a-Al2O3 with OH coverage of 7.2 nm⁻², N atom (in C6H19AlN3; bonded to H, 2 C and Al; donating an H bond to O) of reacted Al(NMe2)3 (turned into C6H19AlN3 (with H from the slab, on Al and O)), coverage 0.90 per nm² by r2SCAN on r2SCAN+rVV10 geometries (remark: one small patch, and a learned potential made the glass; the surface is metastable, as it has a lower form; other products may be lower) → Q_Bader of N (ground state) -1.36 e, Q_Bader of N (final state, incl. core-hole charge) -1.27 e, ΔN_Bader of the adsorbate (core-hole state minus ground state, overestimates charge transfer) 0.12
InGaZnO4 (P2/m), Li–vacancy complex (Li_Zn–V_O), with its cations ordered, on the O site with 3 In + 1 Zn neighbours at a mean 2.12 Å, net spin 0 μB at charge +1 and 1 μB at charge 0, in a metastable form at charge +1 by r2SCAN + one-dimensional multiphonon theory with HSE06 coupling (remark: one charge is never the lowest (negative U); one charge would lose its carrier to a band; such values missed their lab check badly, and real capture can be far faster) → direct multiphonon hole capture cross-section at 300 K, charge state 0 1.3e-19 cm²
amorphous In-Ga-Zn oxide (In:Ga:Zn = 3:1:2), In atom (bonded to 5 O at 2.04 to 2.64 Å), defect-free, quenched sample 5 by r2SCAN (remark: such values missed their lab check, which had only other elements; a learned potential made the glass; the sign means little, as η is near 1) → C_Q (e²qQ/h) of ¹¹⁵In -301 MHz, asymmetry parameter of the nuclear quadrupole interaction 0.97
ZnO(0001) (wurtzite, hydroxylated, bridging OH 5.6/nm²), band of the bend of OH bonded to three Zn (the lower in wavenumber of 2 such; one mode per cell) at the reacting site before the step O-H* + MoO2Cl2 → O-MoO2Cl* + HCl, 1.1 nm² cell by rev-vdW-DF2 (remark: such values missed their lab check in r2SCAN+rVV10; the slab has an unscreened polarization field; less sure, as it couples to atoms that were held) → harmonic vibrational wavenumber ν̃ 412 cm⁻¹
gas-phase dissociative electron attachment e⁻ + ZnEtBr → ZnEt + Br⁻ by ωB97M-V//ωB97X-D3(BJ) (remark: not checked against measurements) → thermodynamic threshold energy at 0 K 0.80 eV
amorphous gallium zinc oxide with an atomic Ga:Zn ratio of 5:1, Ga atom (neighbours O at 1.85, 1.87, 1.91 and 1.94 Å; nearest metal Ga at 2.66 Å; 2.3 Å from the defect) at an O vacancy holding one H (charge 0; as H on metal; the missing O was bonded to 2 Ga and 2 Zn; nearest metals Zn at 1.8 Å, Ga at 1.9 Å, Zn at 2.2 Å, Ga at 2.3 Å and Ga at 3.2 Å) by HSE06 on r2SCAN geometries (remark: a learned potential made the glass; this form is never the stable one in HSE06) → integrated s spin density within the atom's PAW sphere 0.025 electrons, n_p↑ − n_p↓ within the atomic PAW sphere 0.058 electrons, d-orbital spin population in the atom's PAW sphere 0.024 electrons
3-atom Ta nucleus on a W(110) substrate, lowest form found, unreacted with the surface by r2SCAN+rVV10 (remark: this method missed its lab check) → E_b/n relative to isolated adatoms (positive = attractive) 0.42 eV, dissociation energy for loss of one atom as an isolated adatom 0.84 eV, per-atom energy with the bulk metal as zero 0.49 eV, mean adsorption energy per atom relative to free atoms (positive = exothermic) 7.81 eV
clean (010)-oriented NiSi surface (Pnma convention, b shorter than a and c), S atom (in CH3S; bonded to C, and to 2 Si of the surface) of reacted MeSH (split into CH3S (on Si) and H (on Si)), coverage 0.89 per nm² by r2SCAN+rVV10 (remark: the thin slab distorts; the surface is metastable, as it has a lower form; other products may be lower) → bond distance R(S–C) 1.82 Å, distance from S to the nearest surface Si atom 2.29 Å, maximum S–Si bond distance to the substrate 2.33 Å, height above the topmost non-hydrogen atom of the adsorbate-free surface 1.6 Å
one Fe atom on free-standing monolayer 1H-WSe2 with one W vacancy by r2SCAN+rVV10 (remark: this method missed its lab check) → E_b at the lowest-energy site, relative to the free atom (positive = bound) 7.77 eV, energy of the Fe atom at its global minimum site, bulk Fe as reference -2.88 eV, ΔE at the most stable site, relative to an adatom on the defect-free sheet -6.48 eV
isolated neutral Co–Bi atom pair, lowest electronic state found, relative to the separate atoms by scalar-relativistic CCSD(T) (remark: not checked against measurements; lacks spin-orbit coupling, which matters here; less sure, as one determinant describes the pair poorly) → interaction potential at an internuclear distance of 1.2 Å 80.55 eV, interaction potential at an internuclear distance of 1.3 Å 51.96 eV, interaction potential at an internuclear distance of 1.8 Å 4.656 eV, interaction potential at an internuclear distance of 2 Å 0.818 eV
dissociation of adsorbed C2H2 into CHC* and H* on Si-terminated t-WSi2(112) (tetragonal) by harmonic transition-state theory on optB88-vdW//rev-vdW-DF2 (remark: the same calculation in rev-vdW-DF2 missed its lab check on barriers) → 200 °C forward rate constant, log10(k/s⁻¹) 4.8, 300 °C forward rate constant, log10(k/s⁻¹) 6.3, 400 °C forward rate constant, log10(k/s⁻¹) 7.4, log10 of the site-normalized backward rate constant in s⁻¹ at unit coverages, 300 °C 1.9, log10 of the reaction probability per incident gas molecule at 300 °C 0.0
amorphous Si3N4 with surface densities of 4.3 NH2 and 4.3 NH per nm², reaction [C2F3O2]* + Hf(NMe2)4 → NMe2* + [C2F3O2]Hf(NMe2)3 (Hf(NMe2)4 = tetrakis(dimethylamido)hafnium) at a full inhibitor layer of CF3COOH (bound by CF3COOH + NH2* → C2O2F3* + NH3; 3.4 per nm²), less one molecule per cell,, 1.16 nm² cell by ωB97M-V//r2SCAN+rVV10 (remark: not checked against measurements; an unconfirmed saddle; its edge-sharing tetrahedra may be unusually reactive; one patch of a glass that a learned potential made; the slab has a lower form) → ΔE‡ relative to the separated reactants 1.20 eV, E_a from the adsorbed state 2.05 eV